VCr2AlB4 in Pmmm, neutral N interstitial, 32-atom cell by DFT-PBEsol -> electronic DOS in a window of about ±0.4 eV centered on the Fermi energy 0.354 states/eV per atom
triclinic TiMo3S6Te2 in No. 1, V_Mo[0] center (site 3 of 3), simulation box of 24 atoms by rVV10 (remark: doubtful: it relaxed to a cell whose proportions differ from the given one's by over 8%) -> electronic DOS in a window of about ±0.4 eV centered on the Fermi energy 0.606 states/eV per atom
La3NiAl5 in P-62m by v2-sregTM -> electronic DOS in a window of about ±0.4 eV centered on the Fermi energy 0.664 states/eV per atom
TaVMn2Ir2Al2 in P-4m2, neutral Al-on-Mn antisite, 32-atom cell by optB88-vdW -> electronic DOS in a window of about ±0.4 eV centered on the Fermi energy 0.637 states/eV per atom
orthorhombic Ag3SiTe4 in No. 31 by hybrid DFT (HSE06) -> electronic DOS in a window of about ±0.4 eV centered on the Fermi energy 0.452 states/eV per atom
orthorhombic pentatantalum trisilicide in No. 69, Au_Ta center (site 1 of 3), 1 in every 20 substituted by DFT-PBEsol -> electronic DOS in a window of about ±0.4 eV centered on the Fermi energy 0.404 states/eV per atom
La2BiO2 in I4/mmm, F substituting for O, 1 in 10 by hybrid DFT (HSE06) -> electronic DOS in a window of about ±0.4 eV centered on the Fermi energy 0.112 states/eV per atom
CaZnAl in C2/m by hybrid DFT (HSE06) -> electronic DOS in a window of about ±0.4 eV centered on the Fermi energy 0.386 states/eV per atom
tetragonal La2Y2O in No. 123, Gd_Y center (14-fold site), 1 in every 12 substituted by DFT (r2SCAN) (remark: doubtful: the cells may be in different spin or electronic states, so their differences needn't come from the stated change) -> electronic DOS in a window of about ±0.4 eV centered on the Fermi energy 0.899 states/eV per atom
orthorhombic La2YPt4Ga3 in No. 21 by rev-vdW-DF2 -> electronic DOS in a window of about ±0.4 eV centered on the Fermi energy 0.620 states/eV per atom
V6IrNi in Pm-3, Co substituting for Ir, 1 in 4 by r2SCAN+rVV10 -> electronic DOS in a window of about ±0.4 eV centered on the Fermi energy 0.993 states/eV per atom
hexagonal Ta4AlB10 in No. 191 by v2-sregTM -> electronic DOS in a window of about ±0.4 eV centered on the Fermi energy 0.257 states/eV per atom